DFT results

Within r²SCAN shifted to the HSE06 gap, O5 Sc2 Sr2 (space group C2/m, #12) is found to have an onset of direct absorption at 1 per μm of 5.36 eV, a calculated onset above band gap of 0.10 eV, an onset of direct absorption at 10 per μm of 5.71 eV, a direct absorption at 589 nm of 0.00 per μm and an efficiency of an ideal solar cell 0.5 μm thick by direct absorption of 0.0 %.
Within r²SCAN, LaNiScS3 (space group P21/m) is found to have a nearest neighbours (Ni–S) of 2.25 Å, a nearest neighbours (Sc–S) of 2.50 Å and a nearest neighbours (La–S) of 2.92 Å.